First-principles data

crystal; case; theory; remark; result
reaction H2* → 2 H* on Ni/Si-terminated NiSi(010) (axes b < a < c); -; optB88-vdW//rev-vdW-DF2; not checked against measurements; reaction energy at infinite separation of the adsorbed species -0.84 eV
NH2/H-terminated GaN(10-10) (NH2 on every top Ga, H on every top N) with 4.1 NH2 nm⁻² exchanged for Br; removal of one surface atom as GaBr3(g), simulation cell with a 0.99 nm² cross-section parallel to the surface; HSE06//r2SCAN+rVV10; "not checked against measurements; an upper bound"; E_removal (easiest site found, any ligands from the surface) 8.14 eV